optB88-vdW//rev-vdW-DF2 predicts that the reaction Ti(C6H6)* → Ti(cyclo[CCHCHCHCHCH])* + H* on Al-terminated Al3Ti(110) (remark: the same calculation in rev-vdW-DF2 missed its lab check) has an Ea from the adsorbed reactant of 1.82 eV.
RPBE//rev-vdW-DF2 predicts that *CH2OH → *HCHO + *H over Ru(10-11) has an Ea from the adsorbed reactant of 0.66 eV.
RPBE//rev-vdW-DF2 predicts that the reaction cyclo[C(CHC)CCHCHCH]* → cyclo[CCCHCHCH]* + CHC* on Al-terminated RuAl(100) has an Ea from the adsorbed reactant of 1.47 eV.
optB88-vdW//rev-vdW-DF2 predicts that the reaction CH3NH2* → CH3NH* + H* on Si-terminated PtSi(011) (axes b < a < c) (remark: the same calculation in rev-vdW-DF2 missed its lab check) has an Ea from the adsorbed reactant of 0.92 eV and an ETS relative to the gas-phase reactant of -0.57 eV.